Simulation summary

At the PET-MAD-S 1.6 (machine-learned potential) level, monoclinic TaNbWSi6 (space group No. 3) (remark: without LO-TO splitting) shows an ω_max(Γ) of 414 cm-1.

According to r2SCAN, tetragonal CsMgP (space group No. 129) (remark: without LO-TO splitting) has an ω_max(Γ) of 337 cm-1.

At the PBEsol level, monoclinic CaYLiS3 (space group No. 12) (remark: without LO-TO splitting) shows an ω_max(Γ) of 416 cm-1.

At the PBEsol level, trigonal BaY2Se3 (space group No. 164) (remark: without LO-TO splitting) shows an ω_max(Γ) of 203 cm-1.

At the PBEsol level, hexagonal Sc3AuIn2Al3 (space group No. 189) (remark: without LO-TO splitting) shows an ω_max(Γ) of 332 cm-1.

According to LDA, cubic Mg2AgSb (space group No. 225) (remark: without LO-TO splitting) has an ω_max(Γ) of 207 cm-1.

At the PBEsol level, CoNiB2 (space group Pmn21) (remark: without LO-TO splitting) shows an ω_max(Γ) of 773 cm-1.

According to LDA, InAl2P2Sb (space group Cm) (remark: without LO-TO splitting) has an ω_max(Γ) of 440 cm-1.

At the r2SCAN level, MgZr2Rh (space group P4mm) (at 3 GPa) (remark: without LO-TO splitting) shows an ω_max(Γ) of 298 cm-1.

At the PBEsol level, orthorhombic Nb2WMo3 (space group No. 35) (remark: without LO-TO splitting) shows an ω_max(Γ) of 258 cm-1.

According to PBEsol, AgInSTe (space group I212121) (remark: without LO-TO splitting) has an ω_max(Γ) of 282 cm-1.

At the PBEsol level, hexagonal NiAu2Sn2 (space group No. 187) (remark: without LO-TO splitting) shows an ω_max(Γ) of 195 cm-1.